Simulation summary

Co2S25 (cobalt sulfide) in #1, middle dopant–dopant configuration by HSE06 hybrid DFT (remark: doubtful: it includes the strain energy of another functional's geometry) => interaction energy of the pair (negative for attraction) -0.670 eV
intermetallic MnIr5Sn6 in #162, middle dopant–dopant configuration by CHGNet 0.3.0 (machine-learned potential) => interaction energy of the pair (negative for attraction) 0.019 eV